P63mc 4H-SiC with 1.56% substitution of Si by Mg (7.6×10²⁰ cm⁻³) (periodic supercell, dopant charge state q = 0, k site next to 4 C, undoped r2SCAN cell parameters, site point group 3m, SOC not included) was studied in HSE06 on r²SCAN geometries (remark: not checked against measurements; another form is close in energy, and other methods may prefer it), where its magnetic moment per dopant equals 2 μB, its magnetic moment on Mg equals 0.05 μB and its magnetic moment on Mg's neighbors equals 0.71 μB. Within TASK on r²SCAN+rVV10 geometries, 2H-MoS2 (P63/mmc) substitutionally doped with iodine to 3.7×10²⁰ cm⁻³ (1% of the sulfur sites) (bulk layered compound, periodic impurities in the neutral charge state, lattice vectors from r2SCAN+rVV10 before doping, SOC off) (remark: not checked against measurements; its carriers are neither clearly free nor bound) is found to have a magnetic moment per dopant of 0.97 μB, a magnetic moment on I of 0.05 μB and a magnetic moment on I's neighbors of 0.76 μB. Within LAK on r²SCAN geometries, Mn-doped SiGe (F-43m, 6.25% of Si sites substituted, 1.5×10²¹ cm⁻³) (neutral dopants arranged periodically in an ordered alloy, fixed undoped r2SCAN cell, without spin-orbit interaction) (remark: not checked against measurements; its carriers are neither clearly free nor bound) is found to have a magnetic moment per dopant of 3 μB, a magnetic moment on Mn of 3.74 μB and a magnetic moment on Mn's neighbors of -0.53 μB. InP (F-43m) with Hf on 3.12% of the In sites (6.1×10²⁰ cm⁻³) (periodic array of neutral dopants, at the undoped r2SCAN+rVV10 lattice, no spin-orbit coupling) was studied in TASK on r²SCAN geometries (remark: not checked against measurements), where its magnetic moment per dopant equals 1 μB, its magnetic moment on Hf equals 0.53 μB and its magnetic moment on Hf's neighbors equals -0.09 μB. InAlP2 (P-4m2) with Ge on 6.25% of the In sites (6.8×10²⁰ cm⁻³) (ordered alloy, periodic array of neutral dopants, at the undoped r2SCAN lattice, no spin-orbit coupling) was studied in r2SCAN (remark: not checked against measurements), where its magnetic moment per dopant equals 0.93 μB, its magnetic moment on Ge equals 0.15 μB and its magnetic moment on Ge's neighbors equals 0.26 μB. Within LAK on r²SCAN geometries, 1.3×10²¹ cm⁻³ Zn-doped SiC (polytype 4H, P63mc, C-site dopant fraction 2.78%) (r2SCAN cell dimensions of the dopant-free crystal, periodic neutral dopants, h site 4-fold coordinated by Si, local point group 3m, spin-orbit effects excluded) (remark: not checked against measurements; another form is close in energy, and other methods may prefer it) is found to have a magnetic moment per dopant of 1.96 μB, a magnetic moment on Zn of 0.41 μB and a magnetic moment on Zn's neighbors of 0.44 μB. Within r2SCAN, Zn2SnO4 (P4122) with 25% Mo substitution for Sn (3.1×10²¹ cm⁻³) (non-SOC calculation, ordered array of neutral impurities, host at its undoped r2SCAN lattice constants) (remark: not checked against measurements) is found to have a magnetic moment per dopant of 2 μB, a magnetic moment on Mo of 1.68 μB and a magnetic moment on Mo's neighbors of 0.08 μB. R3m γ-InSe with 3.12% Ge_In (Ge concentration 5.3×10²⁰ cm⁻³) (bulk layered, fixed cell of the undoped crystal (r2SCAN+rVV10), periodic neutral dopants, upper-half site (along z) with 3 Se and 1 In nearest neighbors, 3m site, SOC excluded) was studied in LAK on r²SCAN+rVV10 geometries (remark: not checked against measurements; another form is close in energy, and other methods may prefer it), where its magnetic moment per dopant equals 1 μB, its magnetic moment on Ge equals 0.16 μB and its magnetic moment on Ge's neighbors equals 0.37 μB.